DFT results

optB88-vdW//rev-vdW-DF2 run on the reaction Ru(PhEt)* + O* → Ru* + cyclo[C(CH2CH3)(O)CHCHCHCHCH]* on Ru(0001), PhEt: ethylbenzene (remark: the same calculation in rev-vdW-DF2 missed its lab check; only an estimate, as no saddle converged) finished: reaction barrier referenced to the separately adsorbed reactants = 2.17 eV
optB88-vdW//rev-vdW-DF2 run on reaction NH3* + Br* → NH2* + HBr* on Mo(110) precovered with 6.2 Br per nm², supercell area of 1.12 nm² (remark: the same calculation in rev-vdW-DF2 missed its lab check on clean surfaces' barriers; the barrier may be too high, as the path starts above the reactants' lowest state) finished: reaction barrier referenced to the separately adsorbed reactants = 2.22 eV, reverse activation barrier from the separately adsorbed products = 0.60 eV